First-principles data

## Ba3 Ir2 Mg1 O9 in P3̄m1, no. 164, T = 300 K
DFT (r2SCAN) results
remark: metallic, and in good metals electrons carry most of the heat; the lattice part leaves out scattering by electrons, so may be too high
κ_L,a: 6.6 W/(m K)
κ_ph ∥ b: 6.6 W/(m K)
c-axis phonon thermal conductivity k_ph: 5.7 W/(m K)

## Al1 In1 O6 W1 in P3̄1c, no. 163, T = 300 K
DFT (r2SCAN) results
κ_L,a: 8.9 W/(m K)
κ_ph ∥ b: 8.9 W/(m K)
c-axis phonon thermal conductivity k_ph: 8.0 W/(m K)